Q: What does harmonic transition-state theory on optB88-vdW//rev-vdW-DF2 give for the surface reaction TiCpCl3(ads) + Al(CH3)2Cl(ads) → TiCpCl2(ads) + Al(CH3)2Cl2(ads) on Al-terminated γ-TiAl(110) (remark: the same calculation in rev-vdW-DF2 missed its lab check on barriers; the program warned about an electronic state; only an estimate, as no saddle converged; further bonds break past the saddle)?
A: The log10 of the backward rate constant in s⁻¹ (300 °C, per site at unit coverages) is 2.3.

Q: What does harmonic transition-state theory on RPBE//rev-vdW-DF2 give for SiBr2I* decomposition to SiBrI* + Br* on the Si termination of C49-TiSi2(021) in the a < c < b cell setting (remark: the surface itself rearranges; the barrier may be far too high, as the path may not begin at the reactant's lowest pose)?
A: The log10 of the backward rate constant in s⁻¹ (300 °C, per site at unit coverages) is 2.7.

Task: estimate the harmonic transition-state theory on RPBE//rev-vdW-DF2 result for the surface reaction ScI3* + AlI2* ⟶ AlI3* + ScI2* on the Al/Sc-terminated Al3Sc(111) slab (remark: the barrier may be too low, as DFT didn't follow the whole path).
Answer: log10 of the backward rate constant in s⁻¹ (300 °C, per site at unit coverages) 13.0

Q: What does harmonic transition-state theory on RPBE//rev-vdW-DF2 give for SiCl2SiCl3* → SiCl3* + SiCl2* on Co/Si-terminated CoSi(100) (remark: the saddle has no imaginary mode on a rigid slab; the barrier may be far too high, as the path may not begin at the reactant's lowest pose)?
A: The log10 of the backward rate constant in s⁻¹ (300 °C, per site at unit coverages) is 6.4.